{"formula": "AlBaSiF", "sg": "P4/nmm", "case": "neutral Ba vacancy (VBa), supercell of 32 atoms", "xc": "WC", "calculated energy of the lowest unoccupied state relative to the highest occupied state [eV]": 0.000}